* α-Al2O3 [R-3c], interstitial Zn, charge +2: DFT (r2SCAN) on-site force constant of Zn along the softest direction 15.5 eV/Å², Zn self-force constant in the principal direction of intermediate stiffness 15.5 eV/Å², Zn self-force constant along the stiffest principal axis 29.5 eV/Å²
* cubic diamond (carbon), interstitial Zn atom ($\mathrm{Zn_{i}}$), neutral charge state: DFT (PBEsol) (remark: from a small supercell, whose images affect the defect strongly) on-site force constant of Zn along the softest direction 32.0 eV/Å², Zn self-force constant in the principal direction of intermediate stiffness 32.4 eV/Å², Zn self-force constant along the stiffest principal axis 54.1 eV/Å²